First-principles data

Formula	Symmetry	Theory	Result	experiment
forsterite (Mg2SiO4)	Pnma	r²SCAN	crystallographic density Dx 3.25 g cm⁻³; formation energy with respect to competing phases -27 meV/atom; energy of cohesion 5.85 eV/atom	density = 3.22 g/cm³ (forsterite, specific gravity)
tetragonal WSi2	I4/mmm	r²SCAN	crystallographic density Dx 9.91 g cm⁻³; formation energy with respect to competing phases -99 meV/atom; energy of cohesion 6.08 eV/atom; total DOS at the Fermi energy 0.06 per eV per atom	density = 9870 kg/m³ (C11b)
BiMg2SbO6	R3	r²SCAN	crystallographic density Dx 6.61 g cm⁻³; formation energy with respect to competing phases 40 meV/atom; energy of cohesion 4.59 eV/atom	-
Ga2Ge3Se	I-4m2	r2SCAN+rVV10	crystallographic density Dx 5.19 g cm⁻³; formation energy with respect to competing phases 18 meV/atom; energy of cohesion 3.70 eV/atom	-